* diffusion of the pair of substitutional Si and a vacancy on Ni sites along the Σ5 (210)[001] symmetric tilt grain boundary in CsCl-type NiAl: DFT (r2SCAN) (remark: not checked against measurements; the defect's lowest form includes an antisite, and might come apart) point-defect segregation energy from bulk NiAl (negative if exothermic) -1.44 eV